Computed values

monoclinic Cu₂NaRb₂Cl₆ in #12 | r²SCAN | ⟨μ_spin(Cu)⟩ including induced moments: 0.50 μB
trigonal RuHfCaO₆ in #163 | r²SCAN | ⟨μ_spin(Ru)⟩ including induced moments: 1.98 μB
tetragonal VAlSbO₆ in #102 | r2SCAN+U | ⟨μ_spin(V)⟩ including induced moments: 1 μB
tetragonal Mo₂Nd₂O₇ in #88 | r2SCAN+U | ⟨μ_spin(Mo)⟩ including induced moments: 2 μB
rhombohedral SnMnLa₂O₆ in #148 | r2SCAN+U | ⟨μ_spin(Mn)⟩ including induced moments: 5 μB
Na3Tl3VBr8 in R-3m | r2SCAN+U+rVV10 | ⟨μ_spin(V)⟩ including induced moments: 3 μB
cubic FeBa₂SbO₆ in #225 | r²SCAN | ⟨μ_spin(Fe)⟩ including induced moments: 4.91 μB
orthorhombic FeNd₃O₆ in #36 | r2SCAN+U | ⟨μ_spin(Fe)⟩ including induced moments: 5 μB
PtF5 in C2/c | r2SCAN+rVV10 | ⟨μ_spin(Pt)⟩ including induced moments: 1 μB
tetragonal AlCr₃V₄ in #123 | r²SCAN | ⟨μ_spin(V)⟩ including induced moments: 1.01 μB
cubic Pb₃Eu in #221 | r2SCAN+U | ⟨μ_spin(Eu)⟩ including induced moments: 7.09 μB
BaTa(PO4)2 in C2/m | r²SCAN | ⟨μ_spin(Ta)⟩ including induced moments: 1 μB
rhombohedral GaBaF₆ in #166 | r²SCAN | ⟨μ_spin(F)⟩ including induced moments: 0.17 μB
triclinic Cr₂FeBaO₈ in #2 | r2SCAN+U | ⟨μ_spin(Fe)⟩ including induced moments: 4 μB
tetragonal Rh₂EuP₂ in #139 | r2SCAN+U | ⟨μ_spin(Eu)⟩ including induced moments: 6.92 μB
Mo3CrB4 in Amm2 | r²SCAN | ⟨μ_spin(Cr)⟩ including induced moments: 1.76 μB